Calculated properties

Within r2SCAN+U, PuPb2RbBr8 (P2/m) is found to have a field gradient Vzz (Rb) of 1.43 ×10²¹ V/m², a field gradient's asymmetry (Rb) of 0.72, a quadrupole coupling size (Rb) of 4.60 MHz, a highest NQR line (Rb) of 2.49 MHz, a field gradient Vzz (Pb) of -8.76 ×10²¹ V/m² and a field gradient's asymmetry (Pb) of 0.62.
La2SrO4 (Cmcm) was studied in DFT-r2SCAN, where its shear modulus equals 26.0 GPa, its Young's modulus equals 71.7 GPa, its Poisson ratio equals 0.38, its density equals 5.86 g/cm³, its hydrostatic bulk modulus equals 99.2 GPa and its universal anisotropy index equals 10.
Within DFT-r2SCAN, SnAlSr (P6_3/mmc) is found to have a bulk modulus of 42 GPa.
Within r2SCAN+rVV10, BiNiTi (Pmma) is found to have a quadrupole coupling size (Ni) of 28.7 MHz, a highest NQR line (Ni) of 14.7 MHz, a field gradient Vzz (Bi) of 32.3 ×10²¹ V/m², a field gradient's asymmetry (Bi) of 0.80, a quadrupole coupling size (Bi) of 330 MHz and a highest NQR line (Bi) of 52.0 MHz.
Within DFT-r2SCAN, Ag9InAl2 (P4/mmm) is found to have a resistivity times mean free path along worst axis of 10.2 ×10⁻¹⁶ Ω m².
Mn2Fe5Al (I4/mmm) was studied in DFT-r2SCAN, where its nearest neighbours (Fe–Al) equals 2.51 Å, its nearest neighbours (Fe–Fe) equals 2.51 Å and its nearest neighbours (Mn–Mn) equals 2.52 Å.
Ti(TeO3)2 (P21/c) was studied in DFT-r2SCAN, where its elastic constant (C44) equals 44.6 GPa, its elastic constant (C55) equals 29.4 GPa, its elastic constant (C66) equals 40.5 GPa, its elastic constant (C15) equals 20.5 GPa, its elastic constant (C25) equals 22.6 GPa and its elastic constant (C35) equals 7.8 GPa.
Within DFT-r2SCAN, PtNi4Fe3 (Pmma) is found to have a resistivity times mean free path along worst axis of 14.4 ×10⁻¹⁶ Ω m² and a spin polarisation of current of 82 %.